First-principles data

compound  space group  functional  result
GaAlB2As4  Pm, #6  PET-OMat-S (machine-learned potential)  E_form 0.0 eV atom⁻¹
tungsten diarsenide  P-6m2, #187  MACE-MPA-0 (machine-learned potential)  incompressibility 119 GPa